Q: What does optB88-vdW//rev-vdW-DF2 give for chd adsorbed on Al-terminated RuAl(100) (chd: 1,3-cyclohexadiene) (remark: the same calculation in rev-vdW-DF2 missed its lab check)?
A: The energy of adsorption (negative = exothermic) is -1.82 eV and the formation energy (reference species: CH₄(g), H₂(g)) is 4.69 eV.